Simulation summary

Calculations on CoMg2Nb2O8 in #15 with Boltzmann equation in the hybrid HSE06 yield a share of the lattice thermal conductivity that is tunnelling between modes at 300 K by the Boltzmann equation in HSE06 of 14.02 % and a mean width of the phonons, as a share of their frequency, at 300 K by the Boltzmann equation in HSE06 of 2.02 %.
Calculations on Ca2GaN4P in #31 with HSE yield a magnetic moment of 0.00 μB/atom.
With r²SCAN, we obtain for GeO3Tl2 in #36 a theoretical band gap of 2.81 eV.
Calculations on Co4Ga3Ge in #229 with r²SCAN yield a shear modulus of 84 GPa and a Young's modulus of 219 GPa.
With r2SCAN, from the optical spectrum, we obtain for AuBaMg11 in #12 a plasma energy of the free electrons of 4.19 eV.
With GGA-PBEsol, we obtain for cassiterite (O2Sn) (temperature: 300) a lattice thermal conductivity along c at 300 K by the Boltzmann equation in PBEsol of 49.94 W/(m K). In experiments on it, the thermal conductivity is 51.4 W/(m K) (tetragonal, single crystal, along c, 298 K, laser flash).
With r²SCAN, we obtain for O4ScY in #8 a density of 4.67 g/cm³, an energy above competing phases of 77 meV/atom and a cohesive energy of 6.39 eV/atom.
With r²SCAN, we obtain for MgZnPtO4 in P4122 (temperature: 300) a lattice thermal conductivity in its best direction at 300 K by the Boltzmann equation in r2SCAN of 32.57 W/(m K), a mean lattice thermal conductivity with one isotope of each element at 300 K by the Boltzmann equation in r2SCAN of 30.68 W/(m K), a share of the heat-carrying phonons' scattering that is by four-phonon collisions at 300 K by the Boltzmann equation in r2SCAN of 4.0 %, a free path beyond which half of the heat is carried at 300 K by the Boltzmann equation in r2SCAN of 249.9 nm, a lattice thermal conductivity along a at 300 K by the Boltzmann equation in r2SCAN of 29.00 W/(m K) and a lattice thermal conductivity along b at 300 K by the Boltzmann equation in r2SCAN of 29.00 W/(m K).
Calculations on alpha-quartz SiO2 in P3221 with AMSET (on r2SCAN's bands) yield a mobility of electrons in the photodiode of 156.8 cm²/(V s) and a mobility of holes in the photodiode of 7.5 cm²/(V s).
With DD-r2SCANH with spin-orbit coupling, we obtain for O2SeY2 in #164 a theoretical band gap of 3.67 eV.
Calculations on PbTi3O7 in P21/m with HSE yield a theoretical least direct gap of 3.79 eV, a theoretical band gap with spin-orbit coupling of 3.42 eV, a density of 5.77 g/cm³ and an energy above competing phases of -3 meV/atom. In experiments on it, the density is 5790 kg/m³, or 5.79 g/cm³ (monoclinic).
With r2SCAN+rVV10, we obtain for N2OS3 in #9 a bulk modulus of 12 GPa.